First-principles data

CdZn2S2Se (I-4m2, tetragonal), (100) slab, 9.9 Å film by PBEsol -> ionization potential (IP) 5.77 eV
InAlSTe (C2, monoclinic) by revTPSS (remark: doubtful: the gap is so narrow that the bands may be inverted) -> hole conductivity effective mass (directional harmonic mean) 0.411 m₀
Pt2GeSi (P21/m), (010) surface, 7.3 Å film by revPBE -> electronic density of states near the Fermi level (within about 0.2 eV) 0.385 states/eV per atom
Ga4SbAs2P (P-42m, tetragonal) by GFN1-xTB (tight binding) -> bulk modulus B 59 GPa